{"compound": "tetragonal NbRu2Zn", "space_group": "P4/mmm", "method": "r2SCAN", "calculated bandgap energy [eV]": 0.00}